{"compound": "AgPu(SO4)2", "space_group": "C2/m", "method": "DFT-r2SCAN", "atomic volume [Å³/atom]": 14}
{"compound": "MoCrAs3", "space_group": "C2/m", "method": "DFT-r2SCAN", "atomic volume [Å³/atom]": 17}
{"compound": "Cu2HgSnTe2S2", "space_group": "Fmm2", "method": "r2SCAN+rVV10", "atomic volume [Å³/atom]": 25}
{"compound": "Ti3NiAl3Si2", "space_group": "P-62m", "method": "DFT-r2SCAN", "atomic volume [Å³/atom]": 15}